Compound	Case	Functional	Remark	Defect formation enthalpy ΔH$_f$ [eV]
SC16 GaAs	neutral As-site vacancy, 32-atom cell, As-rich	optB86b-vdW	doubtful: it includes the strain energy of another functional's geometry	1.86